Computed values

Calculations on the Ag-In-Bi compound AgInBi₂ (Immm) (-1% biaxial strain in the (001) plane) with GGA-PBE yield a longest distance from Bi to its first shell of neighbours of 3.505 Å and a strain normal to the (001) plane of 1.375 %.